DFT results

We ran PET-OMat-S (machine-learned potential) on a Pt_In center (6-fold site) in In3Se4 (R-3m) (1 of 12 replaced) (remark: doubtful: it includes the strain energy of another functional's geometry) and found that its substitution energy is 0.25 eV.
We ran r²SCAN on the Na4AgI5 (11-20) surface (R-3m) (film thickness 4.5 Å) and found that its calculated band gap is 3.45 eV.
When the Ta6Ni7 (10-11) surface (R-3m) (film thickness 4.1 Å) is calculated with r2SCAN+rVV10, the work function is 4.29 eV.
We ran HSE on the ordered YGa0.2Al0.8 (110) surface (P4/mmm) (film thickness 5.0 Å) and found that its work function is 3.11 eV.